Relaxed structures from a DFT study of La substituting for Hf at the (100) twin boundary in monoclinic HfO2

They can include metastable forms and reference structures, such as a clean host or a free molecule. Learned potentials proposed many of the starting structures, and made any amorphous part.

A periodic cell (Hf95LaO192, charge -1), relaxed in r2SCAN:
288
Lattice="10.3634 5.2949 0 0 10.5898 0 0 0 30.2967" pbc="T T T"
O 1.283 9.234 0.248
O 6.496 11.879 0.25
O 1.317 1.293 0.251
O 1.282 3.938 0.256
O 6.462 3.936 0.253
O 1.314 6.585 0.251
O 6.496 6.585 0.256
O 6.465 9.232 0.255
Hf 2.804 2.642 1.134
Hf 4.968 5.288 1.119
Hf 10.157 5.292 1.121
Hf 2.806 7.939 1.114
Hf 7.993 7.936 1.125
Hf 4.974 10.588 1.121
Hf 10.155 10.583 1.122
Hf 7.994 13.226 1.111
O 9.518 7.027 2.148
O 8.637 14.949 2.132
O 3.457 4.371 2.166
O 4.317 7.018 2.156
O 3.47 9.659 2.158
O 8.645 9.665 2.163
O 4.32 12.31 2.165
O 9.501 12.304 2.164
O 1.729 7.89 2.84
O 0.882 10.538 2.842
O 6.915 13.178 2.846
O 1.732 2.595 2.869
O 0.873 5.24 2.86
O 6.04 5.248 2.854
O 6.916 7.894 2.862
O 6.055 10.543 2.855
Hf 0.209 1.686 3.925
Hf 2.381 4.348 3.923
Hf 7.557 4.352 3.886
Hf 0.232 6.985 3.909
Hf 5.39 7.012 3.902
Hf 2.391 9.646 3.906
Hf 7.566 9.661 3.911
Hf 5.412 12.297 3.914
O 9.022 5.616 4.607
O 3.95 3.014 4.753
O 3.852 5.654 4.769
O 3.929 8.294 4.765
O 9.102 8.3 4.771
O 3.873 10.936 4.759
O 9.043 10.93 4.779
O 9.112 13.563 4.769
O 1.256 3.121 5.302
O 1.346 5.762 5.305
O 6.522 5.79 5.279
O 1.275 8.395 5.257
O 6.427 8.448 5.283
O 1.369 11.056 5.274
O 6.541 11.081 5.29
O 6.451 13.725 5.295
Hf 7.955 7.087 6.133
Hf 10.149 14.963 6.114
Hf 2.841 1.798 6.153
Hf 4.992 4.444 6.165
Hf 2.821 7.065 6.181
Hf 4.965 9.724 6.176
Hf 10.15 9.706 6.183
Hf 7.996 12.365 6.185
O 9.526 6.173 6.897
O 3.455 3.627 7.167
O 4.392 6.232 7.182
O 3.452 8.834 7.2
O 8.637 8.816 7.233
O 4.402 11.516 7.166
O 9.532 11.483 7.199
O 8.61 14.14 7.208
O 0.864 9.519 7.827
O 1.968 1.795 7.92
O 6.031 4.409 7.936
O 1.799 6.969 7.946
O 6.026 9.688 7.926
O 6.941 12.326 7.939
O 0.821 4.354 7.952
O 6.981 7.027 7.957
La 0.123 0.94 8.92
Hf 2.409 3.543 8.956
Hf 0.217 6.165 8.974
Hf 5.398 6.186 8.972
Hf 2.361 8.797 8.964
Hf 7.549 8.832 8.992
Hf 5.392 11.462 8.963
Hf 7.534 14.102 8.975
O 3.844 4.83 9.843
O 3.904 7.462 9.843
O 3.863 10.121 9.808
O 9.027 10.142 9.844
O 9.11 12.748 9.843
O 3.956 2.181 9.852
O 8.895 4.737 9.974
O 8.954 7.589 10.019
O 1.323 4.974 10.367
O 6.453 4.973 10.381
O 1.237 7.569 10.355
O 6.382 7.605 10.367
O 1.407 10.132 10.448
O 6.514 10.249 10.366
O 6.445 12.896 10.369
O 1.334 2.407 10.459
Hf 4.96 3.597 11.236
Hf 2.789 6.238 11.228
Hf 4.938 8.893 11.226
Hf 2.791 11.538 11.218
Hf 7.988 11.542 11.226
Hf 10.147 14.17 11.241
Hf 7.941 6.243 11.292
Hf 10.138 8.908 11.268
O 3.485 2.681 12.315
O 4.283 5.331 12.302
O 9.494 5.356 12.301
O 3.443 7.989 12.286
O 4.298 10.636 12.28
O 9.481 10.64 12.304
O 8.643 13.267 12.303
O 8.663 7.981 12.393
O 1.715 0.931 12.983
O 0.873 3.596 13.007
O 6.063 3.596 12.976
O 1.702 6.234 12.981
O 6.861 6.243 13.009
O 0.845 8.864 13.01
O 6.041 8.88 12.977
O 6.883 11.529 12.974
Hf 2.375 2.647 14.022
Hf 0.208 5.305 14.043
Hf 5.37 5.292 14.038
Hf 2.365 7.948 14.024
Hf 0.203 10.601 14.028
Hf 5.383 10.594 14.013
Hf 7.551 13.239 14.024
Hf 7.542 7.958 14.054
O 3.861 3.997 14.905
O 3.887 6.647 14.902
O 9.066 6.65 14.918
O 3.858 9.294 14.894
O 9.045 9.308 14.918
O 3.894 11.939 14.903
O 9.074 11.95 14.904
O 9.04 14.596 14.9
O 1.302 1.359 15.439
O 6.448 4.001 15.441
O 1.302 6.653 15.442
O 1.27 9.302 15.449
O 6.444 9.306 15.444
O 6.485 11.946 15.435
O 1.271 4.008 15.454
O 6.474 6.646 15.459
Hf 4.961 2.646 16.292
Hf 2.793 5.297 16.294
Hf 7.975 5.3 16.292
Hf 4.956 7.946 16.291
Hf 10.142 7.948 16.294
Hf 2.795 10.593 16.287
Hf 7.976 10.6 16.294
Hf 10.141 13.247 16.289
O 3.46 3.579 17.355
O 4.295 6.228 17.355
O 9.48 6.226 17.358
O 3.456 8.875 17.351
O 8.636 8.873 17.355
O 4.3 11.52 17.353
O 9.481 11.523 17.352
O 8.638 14.169 17.352
O 0.854 2.697 18.046
O 1.721 5.344 18.046
O 6.901 5.342 18.046
O 0.854 7.992 18.043
O 6.032 7.993 18.044
O 1.723 10.64 18.043
O 6.903 10.639 18.046
O 6.038 13.283 18.042
Hf 0.211 0.939 19.081
Hf 2.367 3.587 19.082
Hf 0.21 6.236 19.08
Hf 5.391 6.235 19.08
Hf 2.366 8.883 19.079
Hf 7.547 8.881 19.081
Hf 5.392 11.529 19.081
Hf 7.548 14.177 19.081
O 9.104 10.242 19.95
O 3.839 2.3 19.951
O 3.922 4.948 19.951
O 9.104 4.946 19.951
O 3.837 7.596 19.951
O 9.02 7.595 19.952
O 3.922 10.242 19.95
O 9.02 12.89 19.951
O 1.33 2.16 20.475
O 1.25 4.808 20.475
O 6.432 4.807 20.476
O 1.328 7.455 20.473
O 6.51 7.454 20.474
O 1.251 10.102 20.474
O 6.432 10.103 20.476
O 6.511 12.75 20.474
Hf 4.96 3.52 21.334
Hf 2.803 6.168 21.333
Hf 7.985 6.167 21.333
Hf 4.959 8.815 21.333
Hf 10.141 8.815 21.333
Hf 2.803 11.462 21.333
Hf 7.985 11.462 21.333
Hf 10.141 14.11 21.333
O 3.445 4.408 22.373
O 8.627 4.408 22.373
O 4.319 7.055 22.373
O 9.501 7.055 22.374
O 3.445 9.703 22.373
O 8.627 9.703 22.373
O 4.319 12.35 22.373
O 9.501 12.35 22.373
O 1.73 0.887 23.08
O 0.854 3.535 23.08
O 6.036 3.535 23.081
O 1.73 6.182 23.08
O 6.912 6.182 23.08
O 0.854 8.83 23.08
O 6.036 8.83 23.08
O 6.912 11.477 23.081
Hf 0.215 1.775 24.117
Hf 2.371 4.422 24.118
Hf 7.553 4.422 24.118
Hf 0.215 7.07 24.117
Hf 5.397 7.07 24.117
Hf 2.371 9.717 24.117
Hf 7.553 9.716 24.118
Hf 5.397 12.364 24.117
O 3.845 3.135 24.98
O 3.925 5.781 24.979
O 9.106 5.782 24.978
O 3.845 8.43 24.98
O 9.027 8.43 24.98
O 3.925 11.076 24.978
O 9.106 11.076 24.979
O 9.026 13.724 24.979
O 1.335 2.994 25.503
O 1.253 5.642 25.504
O 6.434 5.642 25.503
O 1.336 8.289 25.502
O 6.518 8.289 25.503
O 1.253 10.937 25.503
O 6.435 10.937 25.504
O 6.517 13.584 25.503
Hf 2.808 1.708 26.368
Hf 4.964 4.354 26.37
Hf 2.808 7.002 26.369
Hf 7.989 7.002 26.37
Hf 4.965 9.649 26.37
Hf 10.146 9.649 26.37
Hf 7.989 12.297 26.369
Hf 10.146 14.944 26.369
O 4.319 2.598 27.409
O 3.453 5.245 27.409
O 8.634 5.244 27.407
O 4.321 7.893 27.409
O 9.502 7.892 27.41
O 3.455 10.542 27.409
O 8.635 10.54 27.409
O 9.505 13.185 27.405
O 1.718 1.716 28.099
O 0.873 4.363 28.102
O 6.054 4.364 28.101
O 1.721 7.01 28.1
O 6.901 7.01 28.101
O 0.877 9.658 28.097
O 6.057 9.657 28.1
O 6.901 12.306 28.101
Hf 0.215 2.641 29.16
Hf 2.379 5.288 29.159
Hf 7.562 5.288 29.16
Hf 0.216 7.937 29.154
Hf 5.398 7.937 29.159
Hf 2.381 10.587 29.157
Hf 7.561 10.582 29.158
Hf 5.394 13.232 29.159
O 3.871 3.937 30.012
O 3.905 6.584 30.005
O 9.086 6.583 30.004
O 3.874 9.235 30.003
O 9.055 9.232 30.01
O 3.904 11.881 30.011
O 9.089 11.876 30.007
O 9.055 14.523 29.993

A periodic cell (Hf95LaO192, charge -1), relaxed in r2SCAN:
288
Lattice="10.3634 5.2949 0 0 10.5898 0 0 0 30.2967" pbc="T T T"
O 1.351 1.286 0.256
O 1.32 3.934 0.256
O 6.501 3.934 0.256
O 1.351 6.58 0.255
O 6.533 6.581 0.256
O 1.32 9.229 0.254
O 6.502 9.23 0.256
O 6.533 11.876 0.256
Hf 2.844 2.638 1.122
Hf 5.006 5.284 1.118
Hf 10.189 5.285 1.12
Hf 2.843 7.933 1.118
Hf 8.025 7.933 1.12
Hf 5.008 10.581 1.121
Hf 10.19 10.579 1.119
Hf 8.025 13.228 1.121
O 3.501 4.358 2.166
O 4.349 7.005 2.162
O 9.531 7.007 2.161
O 3.501 9.653 2.163
O 8.684 9.654 2.166
O 4.348 12.299 2.167
O 9.528 12.298 2.166
O 8.681 14.946 2.165
O 1.76 7.887 2.847
O 1.76 2.594 2.854
O 0.906 5.239 2.854
O 6.086 5.242 2.853
O 6.945 7.89 2.855
O 0.905 10.535 2.85
O 6.088 10.536 2.856
O 6.94 13.184 2.854
Hf 0.251 1.7 3.909
Hf 2.412 4.342 3.912
Hf 7.588 4.346 3.908
Hf 0.255 6.99 3.907
Hf 5.434 6.996 3.904
Hf 2.413 9.64 3.907
Hf 7.597 9.646 3.909
Hf 5.436 12.289 3.913
O 9.057 5.637 4.745
O 3.962 2.982 4.759
O 3.887 5.631 4.764
O 3.962 8.275 4.753
O 9.139 8.282 4.765
O 3.888 10.924 4.767
O 9.071 10.927 4.771
O 9.136 13.567 4.764
O 1.287 3.122 5.286
O 1.375 5.769 5.285
O 6.548 5.773 5.287
O 1.289 8.411 5.268
O 6.473 8.424 5.283
O 1.371 11.069 5.272
O 6.561 11.072 5.285
O 6.471 13.716 5.292
Hf 10.174 14.991 6.139
Hf 2.846 1.757 6.166
Hf 4.998 4.41 6.169
Hf 2.851 7.053 6.153
Hf 8.01 7.066 6.155
Hf 5.01 9.711 6.172
Hf 10.185 9.709 6.17
Hf 8.026 12.354 6.18
O 3.469 3.531 7.171
O 4.352 6.161 7.2
O 9.515 6.156 7.169
O 3.497 8.8 7.173
O 8.687 8.801 7.204
O 4.367 11.464 7.197
O 9.535 11.458 7.207
O 8.666 14.107 7.203
O 0.933 9.705 7.801
O 1.775 1.738 7.896
O 0.913 4.417 7.892
O 6.075 4.398 7.909
O 1.76 7.045 7.891
O 6.926 7.056 7.893
O 6.119 9.707 7.88
O 6.942 12.342 7.915
Hf 0.217 0.855 8.897
Hf 2.422 3.517 8.949
Hf 2.41 8.781 8.921
Hf 0.264 6.145 8.963
Hf 5.428 6.154 8.961
Hf 7.599 8.794 8.954
Hf 5.431 11.443 8.97
Hf 7.575 14.088 8.962
O 4.046 2.26 9.741
O 3.972 9.983 9.729
O 3.876 4.823 9.837
O 9.021 4.787 9.818
O 3.961 7.418 9.823
O 9.091 7.419 9.808
O 9.084 10.085 9.821
O 9.152 12.733 9.823
O 1.171 2.361 10.216
O 1.228 10.102 10.173
O 1.386 4.942 10.346
O 6.542 4.932 10.345
O 1.303 7.547 10.345
O 6.483 7.563 10.345
O 6.593 10.212 10.338
O 6.502 12.863 10.38
Hf 5.001 3.595 11.226
Hf 2.855 6.228 11.217
Hf 8.035 6.205 11.214
Hf 5.048 8.848 11.231
Hf 10.176 8.882 11.217
Hf 8.029 11.52 11.225
Hf 10.185 14.149 11.196
La 2.765 11.453 11.27
O 9.59 5.341 12.244
O 3.473 8.03 12.248
O 4.427 5.416 12.255
O 8.688 7.97 12.265
O 4.593 10.585 12.28
O 9.566 10.649 12.259
O 8.676 13.282 12.273
O 3.519 2.862 12.375
O 0.938 8.89 12.94
O 0.91 3.579 12.967
O 6.11 3.567 12.979
O 1.787 6.223 12.982
O 7.016 6.17 12.996
O 6.117 8.774 13.009
O 7.022 11.474 13.01
O 1.724 0.98 13.254
Hf 0.265 5.299 14.007
Hf 5.458 5.299 14.013
Hf 7.635 7.92 14.028
Hf 2.432 7.956 14.013
Hf 5.478 10.562 14.04
Hf 7.607 13.226 14.019
Hf 2.432 2.706 14.082
Hf 0.223 10.571 14.052
O 3.944 4.039 14.935
O 9.151 6.628 14.913
O 3.96 6.668 14.885
O 3.921 9.306 14.892
O 9.112 9.284 14.893
O 9.151 11.932 14.894
O 3.975 11.961 14.898
O 9.086 14.562 14.908
O 1.329 4.031 15.438
O 6.518 3.993 15.439
O 6.548 6.638 15.436
O 1.371 6.662 15.431
O 1.321 9.298 15.426
O 6.561 11.943 15.45
O 6.53 9.278 15.452
O 1.384 1.394 15.615
Hf 5.027 2.655 16.29
Hf 2.861 5.319 16.294
Hf 8.028 5.285 16.301
Hf 5.021 7.95 16.283
Hf 10.211 7.943 16.309
Hf 2.85 10.615 16.287
Hf 8.044 10.585 16.287
Hf 10.202 13.228 16.29
O 4.363 6.23 17.348
O 3.514 8.869 17.346
O 3.507 3.575 17.352
O 9.521 6.229 17.371
O 8.693 8.876 17.358
O 4.36 11.52 17.353
O 9.545 11.515 17.351
O 8.702 14.164 17.361
O 6.952 5.333 18.045
O 1.787 5.351 18.05
O 0.912 7.987 18.042
O 6.094 7.986 18.043
O 6.963 10.638 18.044
O 6.094 13.283 18.049
O 0.882 2.72 18.084
O 1.784 10.638 18.061
Hf 0.265 0.937 19.086
Hf 2.425 3.587 19.08
Hf 0.269 6.231 19.083
Hf 5.448 6.235 19.082
Hf 2.425 8.881 19.073
Hf 7.604 8.88 19.078
Hf 5.449 11.526 19.077
Hf 7.605 14.171 19.085
O 3.893 2.297 19.953
O 3.978 4.947 19.953
O 9.158 4.944 19.957
O 3.893 7.592 19.951
O 9.068 7.592 19.961
O 3.979 10.239 19.954
O 9.16 10.24 19.954
O 9.076 12.885 19.953
O 1.384 2.155 20.488
O 1.306 4.807 20.479
O 6.487 4.804 20.478
O 1.382 7.453 20.476
O 6.561 7.451 20.477
O 1.305 10.097 20.483
O 6.487 10.099 20.476
O 6.565 12.746 20.479
Hf 5.012 3.517 21.332
Hf 2.855 6.166 21.332
Hf 8.036 6.165 21.335
Hf 5.012 8.813 21.331
Hf 10.195 8.811 21.331
Hf 2.855 11.458 21.332
Hf 8.038 11.458 21.333
Hf 10.195 14.107 21.333
O 3.498 4.406 22.376
O 4.368 7.054 22.377
O 9.55 7.053 22.38
O 3.499 9.7 22.378
O 8.68 9.7 22.377
O 4.368 12.348 22.377
O 9.551 12.347 22.377
O 8.68 14.995 22.378
O 0.903 3.532 23.084
O 6.085 3.531 23.083
O 1.78 6.18 23.083
O 6.961 6.179 23.084
O 0.903 8.826 23.085
O 6.086 8.825 23.082
O 1.781 11.474 23.085
O 6.962 11.473 23.083
Hf 0.264 1.771 24.117
Hf 2.419 4.419 24.116
Hf 7.601 4.419 24.116
Hf 0.263 7.066 24.117
Hf 5.444 7.066 24.117
Hf 2.419 9.714 24.117
Hf 7.601 9.713 24.116
Hf 5.445 12.361 24.116
O 3.89 3.131 24.982
O 3.972 5.779 24.983
O 9.153 5.779 24.984
O 3.89 8.426 24.983
O 9.072 8.426 24.983
O 3.972 11.074 24.984
O 9.153 11.073 24.983
O 9.072 13.72 24.982
O 1.38 2.991 25.508
O 1.299 5.638 25.506
O 6.481 5.638 25.507
O 1.38 8.286 25.508
O 6.561 8.286 25.507
O 1.3 10.933 25.507
O 6.481 10.933 25.506
O 6.561 13.581 25.507
Hf 2.851 1.704 26.369
Hf 5.008 4.352 26.368
Hf 2.851 6.999 26.369
Hf 8.033 6.999 26.369
Hf 5.008 9.647 26.369
Hf 10.19 9.646 26.368
Hf 8.033 12.293 26.369
Hf 10.19 14.942 26.368
O 4.36 2.596 27.412
O 3.497 5.243 27.412
O 8.678 5.243 27.412
O 4.361 7.891 27.412
O 9.542 7.891 27.413
O 3.498 10.538 27.413
O 8.679 10.538 27.413
O 9.542 13.186 27.412
O 1.76 1.713 28.103
O 0.914 4.36 28.103
O 6.096 4.36 28.103
O 1.76 7.007 28.103
O 6.941 7.007 28.103
O 0.915 9.655 28.103
O 6.097 9.655 28.103
O 6.941 12.302 28.103
Hf 0.254 2.638 29.158
Hf 2.418 5.285 29.156
Hf 7.6 5.286 29.157
Hf 0.254 7.933 29.157
Hf 5.436 7.934 29.158
Hf 2.419 10.581 29.157
Hf 7.601 10.581 29.157
Hf 5.436 13.228 29.157
O 3.91 3.934 30.011
O 3.943 6.581 30.008
O 9.124 6.582 30.008
O 3.911 9.229 30.009
O 9.093 9.229 30.011
O 3.943 11.877 30.011
O 9.124 11.877 30.01
O 9.092 14.523 30.01

A periodic cell (Hf95LaO192, charge -1), relaxed in r2SCAN:
288
Lattice="10.3634 5.2949 0 0 10.5898 0 0 0 30.2967" pbc="T T T"
O 1.325 1.298 0.281
O 1.294 3.945 0.281
O 6.476 3.945 0.281
O 1.325 6.593 0.281
O 6.506 6.594 0.281
O 1.294 9.24 0.281
O 6.475 9.241 0.281
O 6.507 11.888 0.282
Hf 2.82 2.65 1.141
Hf 4.983 5.297 1.142
Hf 10.164 5.296 1.141
Hf 2.818 7.944 1.143
Hf 8 7.945 1.143
Hf 4.983 10.592 1.144
Hf 10.164 10.592 1.143
Hf 8.001 13.239 1.142
O 3.478 4.37 2.189
O 4.323 7.016 2.191
O 9.507 7.016 2.188
O 3.479 9.662 2.192
O 8.658 9.664 2.189
O 4.326 12.312 2.191
O 9.507 12.311 2.191
O 8.66 14.958 2.191
O 1.742 2.604 2.878
O 0.882 5.251 2.88
O 6.064 5.251 2.879
O 1.739 7.899 2.88
O 6.92 7.898 2.879
O 0.883 10.545 2.877
O 6.064 10.546 2.881
O 6.922 13.194 2.881
Hf 0.235 1.709 3.927
Hf 2.393 4.359 3.931
Hf 7.572 4.355 3.932
Hf 0.233 7.003 3.934
Hf 5.412 7.004 3.933
Hf 2.389 9.649 3.932
Hf 7.573 9.65 3.934
Hf 5.416 12.299 3.933
O 3.944 2.997 4.782
O 3.866 5.643 4.791
O 9.049 5.639 4.787
O 3.938 8.289 4.792
O 9.126 8.286 4.773
O 3.864 10.937 4.786
O 9.046 10.937 4.784
O 9.123 13.585 4.789
O 1.273 3.135 5.307
O 1.358 5.783 5.308
O 6.537 5.78 5.306
O 1.27 8.428 5.314
O 6.449 8.426 5.309
O 1.354 11.075 5.308
O 6.537 11.075 5.314
O 6.454 13.723 5.313
Hf 2.824 1.776 6.178
Hf 4.984 4.424 6.185
Hf 2.823 7.068 6.198
Hf 8.014 7.062 6.176
Hf 4.978 9.714 6.182
Hf 10.168 9.718 6.184
Hf 8.012 12.362 6.19
Hf 10.165 15.009 6.186
O 3.471 3.532 7.209
O 4.349 6.183 7.216
O 9.529 6.177 7.215
O 3.458 8.834 7.217
O 8.637 8.822 7.182
O 4.345 11.481 7.207
O 9.545 11.489 7.199
O 8.646 14.127 7.214
O 1.748 1.754 7.906
O 0.891 4.403 7.907
O 6.064 4.407 7.92
O 1.752 7.049 7.935
O 6.935 7.042 7.912
O 0.882 9.694 7.926
O 6.049 9.702 7.919
O 6.936 12.348 7.929
Hf 7.572 8.809 8.944
Hf 0.245 0.853 8.971
Hf 2.403 3.513 8.966
Hf 0.223 6.144 8.985
Hf 5.427 6.164 8.973
Hf 2.395 8.806 8.982
Hf 5.404 11.469 8.961
Hf 7.579 14.118 8.971
O 9.034 10.077 9.665
O 3.942 2.162 9.825
O 3.886 4.805 9.816
O 9.056 4.798 9.839
O 9.125 7.431 9.827
O 3.965 7.472 9.811
O 3.866 10.113 9.83
O 9.117 12.76 9.833
O 1.288 2.263 10.318
O 1.384 4.924 10.333
O 6.535 10.247 10.339
O 6.441 12.905 10.344
O 6.553 4.947 10.351
O 1.27 7.58 10.363
O 6.465 7.592 10.355
O 1.36 10.219 10.366
Hf 4.974 3.59 11.234
Hf 8.009 6.232 11.243
Hf 2.856 6.255 11.21
Hf 10.161 8.831 11.178
Hf 5.009 8.901 11.224
Hf 2.833 11.522 11.242
Hf 7.968 11.543 11.191
Hf 10.165 14.163 11.245
O 9.538 10.631 11.96
O 4.41 5.377 12.23
O 3.477 8.081 12.23
O 4.404 10.69 12.248
O 3.46 2.704 12.264
O 9.542 5.346 12.263
O 8.623 8.003 12.268
O 8.657 13.268 12.305
O 0.875 3.397 12.883
O 6.037 3.551 12.981
O 6.944 6.192 12.991
O 1.972 6.256 12.972
O 0.846 8.809 13.009
O 6.057 8.867 12.991
O 1.8 11.429 12.999
O 6.99 11.481 13.007
Hf 2.362 2.644 14.025
Hf 5.402 5.304 14.024
La 0.131 5.406 13.985
Hf 7.559 7.942 14.042
Hf 2.44 7.979 14.022
Hf 0.223 10.596 14.04
Hf 5.407 10.608 14.036
Hf 7.554 13.26 14.053
O 3.881 4.017 14.886
O 9.104 6.648 14.896
O 3.969 6.671 14.882
O 3.877 9.322 14.897
O 3.886 11.952 14.904
O 9.056 14.631 14.9
O 8.935 9.231 15.008
O 8.927 12.082 15.114
O 1.298 1.347 15.432
O 6.47 4.012 15.443
O 6.516 6.661 15.447
O 1.28 9.34 15.444
O 6.425 11.942 15.427
O 1.342 3.923 15.507
O 6.424 9.315 15.466
O 1.436 6.782 15.552
Hf 4.959 2.663 16.293
Hf 2.805 5.312 16.291
Hf 7.998 5.316 16.294
Hf 4.974 7.961 16.305
Hf 10.152 7.959 16.309
Hf 2.798 10.612 16.294
Hf 10.17 13.283 16.345
Hf 7.954 10.605 16.36
O 3.496 3.605 17.381
O 4.311 6.242 17.36
O 9.485 6.248 17.372
O 3.472 8.895 17.361
O 8.676 8.906 17.435
O 4.293 11.548 17.373
O 9.521 11.515 17.396
O 8.669 14.21 17.384
O 6.066 13.285 18.043
O 0.874 2.698 18.07
O 6.908 5.349 18.053
O 1.746 5.356 18.067
O 0.853 8.019 18.109
O 6.056 7.998 18.062
O 1.729 10.649 18.057
O 6.895 10.646 18.087
Hf 0.225 0.952 19.097
Hf 2.382 3.603 19.088
Hf 0.229 6.239 19.109
Hf 5.404 6.246 19.087
Hf 2.387 8.9 19.099
Hf 7.56 8.887 19.12
Hf 5.387 11.555 19.102
Hf 7.558 14.192 19.094
O 3.85 2.318 19.976
O 3.939 4.964 19.978
O 9.117 4.96 19.975
O 3.854 7.611 19.971
O 9.032 7.603 19.987
O 3.931 10.26 19.975
O 9.116 10.255 19.991
O 9.027 12.901 19.979
O 1.339 2.17 20.502
O 1.268 4.815 20.5
O 6.448 4.819 20.493
O 1.347 7.468 20.516
O 6.519 7.462 20.5
O 1.266 10.117 20.497
O 6.44 10.118 20.512
O 6.516 12.765 20.494
Hf 10.156 14.12 21.348
Hf 4.973 3.537 21.354
Hf 2.817 6.181 21.353
Hf 7.998 6.177 21.354
Hf 4.971 8.828 21.355
Hf 10.156 8.826 21.357
Hf 2.811 11.478 21.356
Hf 7.993 11.477 21.354
O 3.462 4.422 22.403
O 8.643 4.42 22.4
O 4.327 7.071 22.401
O 9.509 7.068 22.406
O 3.459 9.718 22.4
O 8.642 9.716 22.405
O 4.328 12.366 22.399
O 9.509 12.364 22.401
O 1.742 0.899 23.109
O 0.867 3.545 23.109
O 6.048 3.546 23.105
O 1.743 6.192 23.108
O 6.922 6.191 23.106
O 0.864 8.842 23.107
O 6.047 8.84 23.108
O 6.923 11.489 23.109
Hf 0.226 1.786 24.14
Hf 2.383 4.434 24.139
Hf 7.565 4.433 24.137
Hf 0.226 7.081 24.135
Hf 5.409 7.081 24.138
Hf 2.381 9.727 24.138
Hf 7.564 9.728 24.139
Hf 5.407 12.376 24.137
O 3.855 3.146 25.008
O 3.938 5.793 25.008
O 9.119 5.792 25.008
O 3.854 8.441 25.008
O 9.036 8.441 25.01
O 3.937 11.088 25.006
O 9.119 11.088 25.008
O 9.036 13.736 25.008
O 1.345 3.005 25.533
O 1.266 5.653 25.533
O 6.448 5.652 25.532
O 1.345 8.3 25.531
O 6.527 8.299 25.532
O 1.266 10.947 25.532
O 6.447 10.948 25.533
O 6.527 13.595 25.53
Hf 2.819 1.718 26.391
Hf 4.976 4.366 26.391
Hf 2.818 7.013 26.39
Hf 8 7.013 26.391
Hf 4.976 9.661 26.39
Hf 10.158 9.661 26.392
Hf 8 12.308 26.39
Hf 10.158 14.955 26.391
O 4.329 2.61 27.437
O 3.467 5.258 27.437
O 8.649 5.257 27.438
O 4.328 7.905 27.437
O 9.511 7.904 27.438
O 3.467 10.553 27.437
O 8.649 10.552 27.437
O 9.51 13.199 27.438
O 1.731 1.726 28.129
O 0.884 4.374 28.129
O 6.066 4.373 28.128
O 1.731 7.021 28.128
O 6.912 7.021 28.128
O 0.884 9.668 28.128
O 6.066 9.669 28.128
O 6.913 12.316 28.129
Hf 0.226 2.651 29.18
Hf 2.39 5.299 29.18
Hf 7.572 5.299 29.18
Hf 0.226 7.946 29.179
Hf 5.407 7.947 29.179
Hf 2.391 10.594 29.18
Hf 7.572 10.594 29.18
Hf 5.408 13.241 29.179
O 3.884 3.947 30.035
O 3.916 6.595 30.036
O 9.097 6.594 30.035
O 3.884 9.242 30.037
O 9.065 9.242 30.035
O 3.916 11.889 30.036
O 9.098 11.889 30.036
O 9.065 14.536 30.036
